Simulation summary

* PtRh3Al (Imm2): HISS theoretical band gap E_g 0.00 eV
* CaCoNiSi2 (P42/mmc): LDA average DOS within approximately ±0.2 eV of the Fermi level 0.717 states/eV per atom
* EuCu4Al8 (I4/mmm): PBE+U largest atomic spin magnetic moment 6.680 μB
* ScSb2 (P4/nmm): HSE06 theoretical band gap E_g 0.00 eV
* TiAu3 (Pmmn): EAM (force field) (remark: without LO-TO splitting) ω_max(Γ) 187 cm^-1
* MnCo3Pt2Ni2 (P-4m2): r²SCAN lattice constant a 3.678 Å, unit-cell parameter c 7.312 Å, mass density 12.41 g cm⁻³, mean nearest-neighbour distance 2.555 Å, shortest Co–neighbor distance in the first coordination shell 2.529 Å, distance from cobalt to the furthest atom in its first coordination sphere 2.658 Å
* Rb4HfSe4 (I-42m), +2.25% biaxial strain in the (001) plane, other dimensions held: r²SCAN strain energy per atom 3.778 meV atom⁻¹, half-trace of the in-plane stress tensor (compression negative) 0.541 GPa
* NbCrPt6 (P-6m2): LDA average DOS within approximately ±0.2 eV of the Fermi level 0.963 states/eV per atom, spin polarization near the Fermi level 38.91 %, largest atomic spin magnetic moment 2.636 μB
* Fe2Rh5Pd (I4/mmm): MACE-MPA-0 (machine-learned potential) Debye temperature (elastic) 448.9 K
* Cr2TaNbC4 (P2/m): r²SCAN average volume per atom 10.2 Å^3/atom
* chalcopyrite CuBSe2 (I-42d), -3% biaxial strain in the (001) plane: r²SCAN average volume per atom 16.4 Å^3/atom
* ruthenium tetroxide (C2/c), +2% biaxial strain in the (001) plane: PET-MAD-S 1.6+D3(BJ) (machine-learned potential) average volume per atom 15.5 Å^3/atom
* ZnCdTe2 (P-4m2), -3% uniaxial strain along [110]: r²SCAN average volume per atom 31.6 Å^3/atom
* TaCo4Ge5 (P4/mmm): HSE06 heat of formation 0.09 eV/atom
* Hf2InTe4 (P2/m): GGA-PBEsol Debye temperature (elastic) 164.2 K
* LaCoSb2 (P4/nmm): GGA-PBEsol average DOS within approximately ±0.2 eV of the Fermi level 0.595 states/eV per atom, spin polarization near the Fermi level 13.07 %, largest atomic spin magnetic moment 0.805 μB, magneto-crystalline anisotropy energy per atom (positive values indicate an easy axis) 0.003 meV atom⁻¹, magnetocrystalline anisotropy constant K (K > 0 for an easy axis) 0.023 MJ/m³, orbital part of the moment on the most strongly magnetic element 0.065 μB
* Nb5Te2 (I4/mmm): LDA (remark: doubtful: it includes the strain energy of another functional's geometry) heat of formation -0.21 eV/atom
* rhombohedral Bi (R-3m), +0.75% shear strain between [1-100] and [11-20]: r²SCAN mean nearest-neighbour distance 3.072 Å, shortest Bi–neighbor distance in the first coordination shell 3.072 Å, distance from bismuth to the furthest atom in its first coordination sphere 3.640 Å
* Ba2PtNiO6 (Fm-3m): SCAN average DOS within approximately ±0.2 eV of the Fermi level 0.411 states/eV per atom, spin polarization near the Fermi level -98.69 %, largest atomic spin magnetic moment 1.739 μB
* SnGe2SeTe2 (Cm): PET-OMat-S (machine-learned potential) average volume per atom 28.7 Å^3/atom
* Nb4GaC2 (R-3m), +1% uniaxial strain along [11-20]: GGA-PBEsol average volume per atom 14.1 Å^3/atom
* IrNiCuAl2 (P3m1), at 3 GPa: HSE06 average DOS within approximately ±0.2 eV of the Fermi level 0.332 states/eV per atom
* nitrogen (P63/mmc), +1% biaxial strain in the (0001) plane: HSE06+D3 (remark: doubtful: two programs disagree under rev-vdW-DF2) average volume per atom 21.9 Å^3/atom
* Mg2HgZn2Se5 (R3m): GGA-PBEsol harmonic mean of the directional hole effective masses 0.240 mₑ